Calculated properties

PET-MAD-S 1.6 (machine-learned potential) predicts that the (100) facet of Cd5S4Se in Imm2 (slab thickness = 8.3 Å) has a surface formation energy of 0.42 J/m2.